FrI₃Rb₂ (space group P3̄m1, trigonal) | DFT-r2SCAN | r2SCAN gap without the coupling: 4.34 eV
Ag₂O₃ (silver sesquioxide) (space group Fdd2, orthorhombic) | DFT-r2SCAN | r2SCAN gap without the coupling: 0.71 eV
Ba2PbB6O12 (space group R-3c) | DFT-r2SCAN | r2SCAN gap without the coupling: 4.60 eV
MgO₄Sc₂ (space group Fd3̄m, cubic) | DFT-r2SCAN | r2SCAN gap without the coupling: 4.46 eV
Sr2AgGaF8 (space group C2/m) | DFT-r2SCAN | r2SCAN gap without the coupling: 3.36 eV
Br₂ClK₃ (space group P3̄m1, trigonal) | DFT-r2SCAN | r2SCAN gap without the coupling: 5.24 eV
C3H4Cl2N4O4 (space group Cc) | DFT-r2SCAN | r2SCAN gap without the coupling: 2.08 eV
MoO₁₂Tl₆ (space group R3̄, rhombohedral) | DFT-r2SCAN | r2SCAN gap without the coupling: 0.65 eV
BiCuO₂ (space group Immm, orthorhombic) | DFT-r2SCAN | r2SCAN gap without the coupling: 0.85 eV
Cl₈CsGa₂K (space group R3̄, rhombohedral) | DFT-r2SCAN | r2SCAN gap without the coupling: 5.38 eV
F₃LiSn (space group R3m, rhombohedral) | DFT-r2SCAN | r2SCAN gap without the coupling: 4.20 eV
Bi₆O₁₆P₂Zr (space group C2, monoclinic) | DFT-r2SCAN | r2SCAN gap without the coupling: 3.37 eV